Simulation summary

LDA predicts that cubic Cu2Se [Fm-3m] has a bulk modulus K of 110 GPa.

PBEsol gives monoclinic GeSi3C3Sn [Pm, no. 6] a density of states within about 0.2 eV of the Fermi energy of 0.190 states/eV per atom.

MACE-MPA-0 (machine-learned potential) predicts that cubic Sr2NbGaO6 [Fm-3m, no. 225] has a mean atomic volume of 13 Å³/atom.

PET-OMat-S (machine-learned potential) predicts that CsCu3S2 [C2/m] has an E_f of -0.5 eV per atom.